Computed values

We ran RPBE on Nb2AsP [Imm2] (+1% biaxial strain in the (001) plane) (remark: doubtful) and found that its density of states within about 0.2 eV of the Fermi level is 0.198 states/eV per atom.
We ran HSE06@PBE on PbHf₃O₄H₆ [Fm-3m] (under 12 GPa) and found that its calculated smallest direct gap is 2.753 eV.
We ran DFT (PBEsol) on InGa₂P₃ [I-4m2] (-1.2% axial strain in the [100] direction) (remark: doubtful) and found that its mean electronic relative permittivity is 10.95 and its long-wavelength refractive index (mean over directions) is 3.308.
We ran DFT-LDA on Ag5InSn2 [Pmm2] (at 2 GPa) and found that its volume is 18 Å³/atom.
We ran GW (G0W0 from PBEsol) on ScInAlN3 [P3m1] (on the lattice of ScInGaN3) and found that its calculated band gap is 2.9 eV.
We ran DFT (PBEsol) on Sn₂Ge₃SiN₈ [C2/m] (+1.6% axial strain in the [100] direction) and found that its lattice constant a is 10.46 Å, its lattice constant b is 5.974 Å, its lattice constant c is 5.961 Å, its density is 6.508 g/cm³, its mean distance to the nearest neighbour is 1.954 Å and its shortest distance from Si to its first shell of neighbours is 1.954 Å.
We ran DFT (PBEsol) on YSeH [P-6m2] (+1.2% axial strain in the [11-20] direction) (remark: without LO-TO splitting) and found that its highest zone-center phonon frequency is 1113 cm-1.
When geikielite (MgTiO₃) [R-3] is calculated with DFT (PBE) (remark: doubtful: it includes the strain energy of another functional's geometry), the formation energy is -3.0 eV/atom. In experiments on MgTiO3 (R-3), the formation enthalpy is -1573 kJ/mol (geikielite, rhombohedral, 298 K).
We ran BLYP on Cd₅S₃Se₂ [R3m] (-1% equibiaxial strain in (0001)) and found that its calculated smallest direct gap is 0.835 eV.
When Cd₂SeTe [F-43m] is calculated with bond-order (force field), the volume is 31 Å³/atom.
We ran vdW-DF on WMoS₄ [P-6m2] (+2.4% equibiaxial strain in (0001)) and found that its volume is 21 Å³/atom.
We ran DFT (PBE) on MnCdSn2O6 [R3] and found that its largest spin moment on one atom is 4.446 μB.